First-principles data

W$_{4}$CoRhAl$_{6}$ in #164 / GGA-PBEsol / density of electronic states g(E) within roughly 0.4 eV on either side of the Fermi level: 0.464 states/eV per atom
VTa5C6 in C2/m / GGA-PBEsol / density of electronic states g(E) within roughly 0.4 eV on either side of the Fermi level: 0.379 states/eV per atom
Fe$_{3}$CoPd$_{2}$Ni$_{6}$ in #99, (110) biaxial strain, ε$_{∥}$ = +1.5%, ε$_{⊥}$ = 0 / HSEsol / density of electronic states g(E) within roughly 0.4 eV on either side of the Fermi level: 0.287 states/eV per atom / DOS spin polarization near E$_{F}$: -26.63 % / largest local magnetic moment (spin contribution): 3.584 Bohr magnetons
Ta6CAs5 in Amm2 / optPBE-vdW / density of electronic states g(E) within roughly 0.4 eV on either side of the Fermi level: 0.630 states/eV per atom
CoAuAgIn in I-4m2, at 6 GPa / GGA-PBEsol / density of electronic states g(E) within roughly 0.4 eV on either side of the Fermi level: 0.761 states/eV per atom / largest local magnetic moment (spin contribution): 1.097 Bohr magnetons
ordered SiAs$_{0.5}$P$_{0.5}$ in #38 / r²SCAN / density of electronic states g(E) within roughly 0.4 eV on either side of the Fermi level: 0.189 states/eV per atom
La$_{4}$GeAsSe$_{2}$ in #74, Imma-ordered, unlike-pair fraction 62% / GGA-PBEsol / density of electronic states g(E) within roughly 0.4 eV on either side of the Fermi level: 0.330 states/eV per atom / energy per atom referenced to the P2/m atomic arrangement: 2.458 meV/atom
VW3S4Te4 in P3m1 / GGA-PBEsol / density of electronic states g(E) within roughly 0.4 eV on either side of the Fermi level: 0.464 states/eV per atom / DOS spin polarization near E$_{F}$: -1.30 %
Mg5NbO6 in C2/m / MVS (remark: doubtful: a missing or small moment may come from starting with too little spin, or none) / density of electronic states g(E) within roughly 0.4 eV on either side of the Fermi level: 0.567 states/eV per atom
Sc8Fe2InGa5 in I4/mmm / r²SCAN / density of electronic states g(E) within roughly 0.4 eV on either side of the Fermi level: 0.406 states/eV per atom
CdSnAs$_{2}$ in #40 / WC / density of electronic states g(E) within roughly 0.4 eV on either side of the Fermi level: 0.136 states/eV per atom
LuSe$_{5}$ in #63, ε$_{biax}$ = -1.5% in the (010) plane / r2SCAN+D3(BJ) / density of electronic states g(E) within roughly 0.4 eV on either side of the Fermi level: 0.411 states/eV per atom / strain energy per atom: 4.391 meV/atom / average in-plane stress (tensile positive): -1.855 GPa